{"compound": "MgO10P2Ti2(100) surface", "space_group": "P2_1/c, monoclinic", "system": "outermost layer a half layer of Mg, subsurface O, from the bulk band edges", "method": "HSE", "ionization energy [eV]": 9.49}
{"compound": "Cs2N4NiO12(01-1) surface", "space_group": "P-1, triclinic", "system": "outermost layer O, subsurface O and 2 Cs, from the bulk band edges", "method": "r2SCAN+U", "ionization energy [eV]": 6.01}
{"compound": "Ba2Co4Nd2O11(001) surface", "space_group": "Pmmm, orthorhombic", "system": "outermost layer 2 O, subsurface Ba, from the bulk band edges", "method": "r²SCAN", "remark": "4f levels left out", "ionization energy [eV]": 2.87}
{"compound": "Ba3Si2As4", "space_group": "C2/c", "system": "(010) surface, ending in Ba over Ba and 2 As, from the bulk band edges", "method": "HSE", "ionization energy [eV]": 3.53}
{"compound": "O3ScY(121) surface", "space_group": "Pnma, orthorhombic", "system": "outermost layer O, subsurface 2 O, O and O, from the bulk band edges", "method": "HSE", "ionization energy [eV]": 7.42}
{"compound": "NiAs-type MgTe(11-24) surface", "system": "outermost layer MgTe, subsurface MgTe, from the bulk band edges", "method": "HSE", "ionization energy [eV]": 5.18}
{"compound": "AgInTeS", "space_group": "Cc", "system": "(010) surface, ending in InTeS over Ag, from the bulk band edges", "method": "r2SCAN+rVV10", "ionization energy [eV]": 5.50}
{"compound": "Be3Te4Zn(110) surface", "space_group": "P-43m, cubic", "system": "outermost layer ZnBeTe2, subsurface Be2Te2, from the bulk band edges", "method": "HSE", "ionization energy [eV]": 5.60}